Computed values

crystal & symmetry & system & functional & remark & result & measured \\
\hline
tetragonal PbTiO$_3$ & No. 99 & - & DFT-HSE06 & - & lattice constant a 3.808 Å; lattice constant c 4.679 Å & a = 3.905 Å (tetragonal perovskite, 293 K) \\
alpha-PbO2-type GeO$_2$ & No. 60 & substitutional magnesium impurity at the germanium site (MgGe), 1 in every 8 substituted & DFT-r2SCAN & - & lattice constant a 4.308 Å; lattice constant b 5.421 Å; lattice constant c 4.828 Å; mean distance from the doped site to its 6 nearest neighbours 2.021 Å; change in volume per atom 2.926 % & - \\
Ti$_2$ZnSn & No. 123 & substitutional aluminum impurity at the tin site (AlSn), 1 in every 8 substituted & DFT-r2SCAN & - & lattice constant a 4.040 Å; lattice constant c 4.135 Å; mean distance from the doped site to its 12 nearest neighbours 2.815 Å; change in volume per atom -1.015 % & - \\
vacancy-ordered double perovskite Cs2TeBr6 & Fm-3m & O substituting for Br, 1 in 24 & DFT-r2SCAN & - & lattice constant a 11.01 Å; mean distance from the doped site to its nearest neighbour 1.808 Å; change in volume per atom -1.685 % & - \\
CoPt3Ni4 & P4/mmm & Mn substituting for Pt (site 2 of 2), 8.33% Mn & DFT-r2SCAN & doubtful: the cell may not be fully relaxed & lattice constant a 2.667 Å; lattice constant c 14.10 Å; mean distance from the doped site to its 12 nearest neighbours 2.644 Å; change in volume per atom -0.002 % & - \\
Zr$_2$Zn$_3$Al$_3$ & No. 47 & - & DFT-r2SCAN & - & lattice constant a 4.051 Å; lattice constant b 4.075 Å; lattice constant c 8.054 Å & - \\
Zn$_3$InFeO$_6$ & No. 160 & - & DFT-PBEsol & not the ground state & lattice constant a 3.266 Å; lattice constant c 41.17 Å & - \\
Au$_3$Zn & No. 166 & substitutional platinum impurity at the gold site (PtAu) (next to 9 Au and 3 Zn), 8.33% Pt-doped & DFT-r2SCAN & - & lattice constant a 2.928 Å; lattice constant c 26.82 Å; mean distance from the doped site to its 12 nearest neighbours 2.854 Å; change in volume per atom -1.098 % & - \\
GaAlP$_2$ & No. 156 & substitutional selenium impurity at the phosphorus site (SeP) (site 5 of 8), 1 in every 24 substituted & DFT-r2SCAN & - & lattice constant a 3.870 Å; lattice constant c 25.38 Å; mean distance from the doped site to its 4 nearest neighbours 2.533 Å; change in volume per atom 0.779 % & - \\
Ga8P5As3 & P1 & - & DFT-r2SCAN & - & lattice constant a 3.913 Å; lattice constant b 8.737 Å; lattice constant c 10.35 Å & - \\
Ca3Au9Sn2 & C2/m & Sc substituting for Ca (18-fold site), 1 in 6 & DFT-r2SCAN & - & lattice constant a 13.44 Å; lattice constant b 11.53 Å; lattice constant c 3.997 Å; mean distance from the doped site to its 18 nearest neighbours 3.487 Å; change in volume per atom -3.153 % & - \\
Ca$_3$Mg$_7$Ag$_4$ & No. 12 & substitutional lead impurity at the magnesium site (PbMg) (site 4 of 4), 1 in every 21 substituted & DFT-r2SCAN & - & lattice constant a 16.89 Å; lattice constant b 4.549 Å; lattice constant c 10.51 Å; mean distance from the doped site to its 3 nearest neighbours 2.963 Å; change in volume per atom 0.334 % & - \\
Cr$_2$RhN & No. 160 & - & DFT-r2SCAN & - & lattice constant a 2.687 Å; lattice constant c 19.85 Å; density 8.867 g/cm³; mean distance to the nearest neighbour 2.112 Å; shortest distance between two atoms 1.955 Å & - \\
BaCoF$_6$ & No. 166 & - & DFT-r2SCAN & - & lattice constant a 7.385 Å; lattice constant c 7.114 Å & - \\
V3Fe & Pm-3n & Ni substituting for Fe, 1 in 8 & DFT-r2SCAN & - & lattice constant a 4.618 Å; mean distance from the doped site to its 12 nearest neighbours 2.603 Å; change in volume per atom 0.201 % & - \\
MgPbSSe & No. 10 & - & DFT-r2SCAN & - & lattice constant a 6.957 Å; lattice constant b 4.018 Å; lattice constant c 7.122 Å & - \\
Sc4SSe5 & C2/m & P substituting for Se (site 1 of 3), 1 in 15 & DFT-r2SCAN & - & lattice constant a 16.60 Å; lattice constant b 3.812 Å; lattice constant c 7.690 Å; mean distance from the doped site to its 4 nearest neighbours 2.627 Å; change in volume per atom -0.752 % & - \\
V$_4$InAlC$_2$ & No. 187 & - & DFT-r2SCAN & - & lattice constant a 2.949 Å; lattice constant c 13.32 Å & - \\
AgAlTe$_2$ & No. 122 & substitutional zirconium impurity at the aluminum site (ZrAl), 1 in every 10 substituted & DFT-HSE06 & - & lattice constant a 6.384 Å; lattice constant c 12.26 Å; mean distance from the doped site to its 4 nearest neighbours 2.805 Å; change in volume per atom 1.292 % & - \\
V$_3$Cr$_5$ & No. 65 & substitutional manganese impurity at the vanadium site (Mn$_{V}$) (site 1 of 2), 1 in every 12 substituted & DFT-r2SCAN & - & lattice constant a 5.744 Å; lattice constant b 8.122 Å; lattice constant c 4.060 Å; mean distance from the doped site to its 8 nearest neighbours 2.465 Å; change in volume per atom -0.656 % & - \\
Ca3Mg2Ag & P4/mmm & In substituting for Mg, 1 in 8 & DFT-r2SCAN & - & lattice constant a 3.756 Å; lattice constant c 12.21 Å; mean distance from the doped site to its 14 nearest neighbours 3.592 Å; change in volume per atom -1.284 % & - \\
ScO & No. 194 & substitutional chlorine impurity at the oxygen site (ClO), 1 in every 18 substituted & DFT-r2SCAN & - & lattice constant a 3.138 Å; lattice constant c 5.402 Å; mean distance from the doped site to its 6 nearest neighbours 2.418 Å; change in volume per atom 3.174 % & - \\
LaSc$_3$Zn$_4$ & No. 123 & substitutional magnesium impurity at the scandium site (MgSc) (site 2 of 3), 1 in every 12 substituted & DFT-r2SCAN & - & lattice constant a 4.875 Å; lattice constant c 6.918 Å; mean distance from the doped site to its 14 nearest neighbours 3.259 Å; change in volume per atom 0.051 % & - \\
1T-VS$_2$ & No. 164 & substitutional carbon impurity at the sulfur site (C$_{S}$), 1 in every 18 substituted & r2SCAN+D3(BJ) & - & lattice constant a 3.222 Å; lattice constant c 5.717 Å; mean distance from the doped site to its 3 nearest neighbours 1.903 Å; change in volume per atom -1.292 % & - \\
Ga$_2$AlPAs$_2$ & No. 44 & - & DFT-HSE06 & - & lattice constant a 3.963 Å; lattice constant b 11.89 Å; lattice constant c 5.601 Å; density 4.369 g/cm³; mean distance to the nearest neighbour 2.400 Å; shortest distance between two atoms 2.373 Å & - \\
SrGa$_5$ & No. 191 & - & DFT-r2SCAN & - & lattice constant a 4.563 Å; lattice constant c 6.951 Å; density 5.779 g/cm³; mean distance to the nearest neighbour 2.813 Å; shortest distance between two atoms 2.635 Å & - \\
TiWCo$_3$Pt$_3$ & No. 115 & - & DFT-PBEsol & - & lattice constant a 3.753 Å; lattice constant c 7.577 Å; density 15.46 g/cm³; mean distance to the nearest neighbour 2.620 Å; mean distance from W to its 12 nearest neighbours 2.669 Å & - \\
Ti4AuN3 & P63/mmc & Cl substituting for N (site 1 of 2), 16.7% Cl & DFT-r2SCAN & - & lattice constant a 3.031 Å; lattice constant c 24.57 Å; mean distance from the doped site to its 6 nearest neighbours 2.682 Å; change in volume per atom 7.333 % & - \\
Sn$_2$OF$_5$ & No. 12 & substitutional phosphorus impurity at the oxygen site (PO), 1 in every 4 substituted & DFT-r2SCAN & - & lattice constant a 9.251 Å; lattice constant b 6.968 Å; lattice constant c 8.446 Å; mean distance from the doped site to its 3 nearest neighbours 2.447 Å; change in volume per atom 5.803 % & - \\
Ca$_2$ZnSi & No. 225 & - & DFT-r2SCAN & - & lattice constant a 7.216 Å; density 3.069 g/cm³; mean distance to the nearest neighbour 3.125 Å; mean distance from Zn to its 8 nearest neighbours 3.125 Å & - \\
CaCoSi & No. 129 & substitutional manganese impurity at the cobalt site (MnCo), 1 in every 8 substituted & DFT-r2SCAN & - & lattice constant a 3.963 Å; lattice constant c 6.992 Å; mean distance from the doped site to its 4 nearest neighbours 2.284 Å; change in volume per atom -4.389 % & - \\
Cd$_3$Se$_2$Te & No. 157 & substitutional antimony impurity at the cadmium site (SbCd) (next to 4 Se), 1 in every 18 substituted & DFT-r2SCAN & - & lattice constant a 7.724 Å; lattice constant c 7.308 Å; mean distance from the doped site to its 4 nearest neighbours 2.929 Å; change in volume per atom 1.666 % & - \\